Computed values

RPBE//r²SCAN+rVV10 run on a-SiO2 with surface OH (rearranged structure) after OH → F exchange at 0.7 sites/nm², reaction OH(surface) + 1/2 F2(g) → F(surface) + 1/2 O2(g) + 1/2 H2(g), in-plane supercell area: 1.45 nm2 (remark: not checked against measurements; one patch of a glass that a learned potential made) finished: coverage-averaged reaction energy, 0 → this coverage = -0.74 eV
r²SCAN+rVV10 run on initially bare RuAl(110), after adsorbing 1.0 Cl per nm², reaction HCl(g) → Cl(surface) + 1/2 H2(g), 1.00 nm² cell (remark: this method missed its lab check; r2SCAN+rVV10's magnetism here may be an artefact) finished: coverage-averaged reaction energy, 0 → this coverage = -1.52 eV